DFT results

Compound; Space group; System; Method; Remark; Result; measured
HfTaC; R3m; -; GGA-PBEsol; -; "D_calc 13.98 g/cm3; mean distance to the closest neighbouring atom 2.192 Å; unit-cell parameter a 3.175 Å; c-axis length 15.16 Å; mean bond length between the Ta site and its 3 nearest neighbours 2.164 Å"; -
NaCl-type KI; -; -; LDA; -; bulk modulus K 16 GPa; bulk modulus = 11.7 GPa
calcite-type ScBO3; R-3c; -; PET-OMAD-S (machine-learned potential); -; "Voigt–Reuss–Hill shear modulus 77.18 GPa; aggregate Young's modulus Y (VRH) 200.6 GPa; C11 328.0 GPa; C12 130.6 GPa; C13 110.2 GPa; C33 196.8 GPa"; -
HfSiC2; P-4m2; -; GGA-PBEsol; -; "C44 17.94 GPa; ν (Hill average) 0.401; vL (polycrystal) 5.527 km/s; transverse wave speed cT in a polycrystalline solid 2.245 km/s; Debye temperature ΘD from the average sound velocity 322.4 K"; -
B1 NbC; -; -; r²SCAN; -; "DOS near EF (about ±0.4 eV) 0.351 states/eV per atom; direction-averaged Drude plasma frequency 7.670 eV; direction-averaged resistivity scaling figure of merit (ρ0λ) 7.133 10⁻¹⁶ Ω m²"; -
NiAs-type IrSn; No. 194; (0001) biaxial strain, ε = -1.6%; LDA; -; "DOS near EF (about ±0.2 eV) 0.369 states/eV per atom; ⟨vF⟩ 8.370 10⁵ m/s"; -
wurtzite AlN; P63mc; -2.25% uniaxial strain along [11-20]; GW (G0W0@PBEsol); -; calculated smallest direct gap 5.963 eV; unstrained AlN (2H, P63mc): band gap = 6.2 eV (direct)
AgAl; No. 166; -; LDA; doubtful; ⟨vF⟩ 8.609 10⁵ m/s; -